| Crystal | Space group | Theory | Remark | Result |
|---|---|---|---|---|
| HgBr | I4/mmm | PBEsol+D3(BJ) | doubtful: it relaxed to a cell whose proportions differ from the given one's by over 8% | lowest zone-center optical phonon frequency (negative if imaginary) 35.13 cm⁻¹ |
| Sr2CuBiO6 | Fm-3m, no. 225 | PBE | - | computed E_g 0.00 eV |